Computed values

At the ωB97M-V//r2SCAN+rVV10 level, the etch step (*O)2SiF(OH) + HF(g) + NH3(g) → (*O)SiF2(OH) + *OH + NH3(g) (HF breaking the Si-O back bond, with NH3 as the proton's relay) on amorphous SiO2 with 4.1 OH per nm² (at a site where one Si atom starts bonded to F at 1.59, O at 1.59, O at 1.61, O at 1.63 Å, 1.45 nm² cell) (remark: not checked against measurements; a better way to the gas may need less; one patch of a glass that a learned potential made; one site of one small amorphous model; the reference surface relaxed to a lower form; the surface is metastable, as it has a lower form) shows a product desorption energy of 0.72 eV. At the rev-vdW-DF2//r2SCAN+rVV10 level, the reaction O-H* + GaMe3 → O-GaMe2* + CH4 (first ligand exchange) on Si(100)-(2×1) with one OH and one H per dimer, all OH on the same side of the dimer row (1.18 nm² surface cell) (remark: not checked against measurements; includes a rearrangement after desorption) shows a desorption energy of the gaseous product of -0.09 eV.